Computed values

orthorhombic Ba2Au6GaGe (space group Immm, orthorhombic); r2SCAN meta-GGA; reflectance (450 nm): 40 %; reflectance (550 nm): 50 %; reflectance (633 nm): 56 %; reflectance (650 nm): 56 %
HfTaIr6 (space group P4/mmm); r2SCAN meta-GGA; nearest neighbours (Ir–Ir): 2.72 Å; nearest neighbours (Ta–Ir): 2.75 Å; nearest neighbours (Hf–Ir): 2.77 Å
C11H13NO (space group P21); r2SCAN+rVV10; elastic constant (C11): 17.8 GPa; elastic constant (C12): 11.5 GPa; elastic constant (C13): 7.4 GPa; elastic constant (C22): 11.4 GPa; elastic constant (C23): 4.5 GPa; elastic constant (C33): 35.1 GPa
trigonal Mg3NbCo8 (space group P3m1, trigonal); r2SCAN meta-GGA; plasma frequency: 3.15 eV; rms Fermi velocity: 2.34 ×10⁵ m/s; resistivity times mean free path: 13.0 ×10⁻¹⁶ Ω m²; lowest plasma frequency: 3.07 eV; highest plasma frequency: 3.31 eV; resistivity times mean free path along best axis: 12.7 ×10⁻¹⁶ Ω m²
triclinic SrCa7Mn5Ti3O23 (space group P1, triclinic); r2SCAN+U; elastic constant (C11): 275 GPa; elastic constant (C12): 125 GPa; elastic constant (C13): 110 GPa; elastic constant (C22): 294 GPa; elastic constant (C23): 109 GPa; elastic constant (C33): 261 GPa
monoclinic Rb3FeO3 (space group C2/m, monoclinic); r2SCAN+U; elastic constant (C11): 79.2 GPa; elastic constant (C12): 19.2 GPa; elastic constant (C13): 42.6 GPa; elastic constant (C22): 56.7 GPa; elastic constant (C23): 23.8 GPa; elastic constant (C33): 56.0 GPa
monoclinic Ca3Ru2Ge4 (space group C2/m, monoclinic); r2SCAN meta-GGA; colour CIELAB (L*): 72; colour CIELAB (a*): 1; colour CIELAB (b*): -3; colour CIELAB (C*): 3
tetragonal YCoIn4Ga (space group P4/mmm, tetragonal); r2SCAN meta-GGA; electrons per atom (filled shells, Y 4d): 2.4; band centre from the Fermi level (filled shells, Y 4d): -2.53 eV; electrons per atom (filled shells, Co 3d): 8.0; band centre from the Fermi level (filled shells, Co 3d): -1.45 eV; electrons per atom (filled shells, In 5s): 1.1; band centre from the Fermi level (filled shells, In 5s): -5.97 eV
monoclinic LaTi3O7 (space group P21/m, monoclinic); r2SCAN+U shifted to the HSE06 gap; refractive index at 589 nm (at 13° from c): 1.48; refractive index at 589 nm (at 4° from b): 1.87; refractive index at 589 nm (at 20° from a): 2.26
tetragonal Sr2AuZn3Sn4 (space group P-4m2, tetragonal); r2SCAN meta-GGA; permittivity at 633 nm (ε1): 5.2; permittivity at 633 nm (ε2): 22
tetragonal MnPt4Zn3 (space group I4/mmm, tetragonal); r2SCAN meta-GGA; plasma frequency: 4.37 eV; rms Fermi velocity: 7.18 ×10⁵ m/s; resistivity times mean free path: 20.5 ×10⁻¹⁶ Ω m²; lowest plasma frequency: 4.07 eV; highest plasma frequency: 4.91 eV; resistivity times mean free path along best axis: 17.0 ×10⁻¹⁶ Ω m²
orthorhombic Y3MgPd2CuAl2 (space group Amm2, orthorhombic); r2SCAN meta-GGA; states at the Fermi level: 0.63 per eV per atom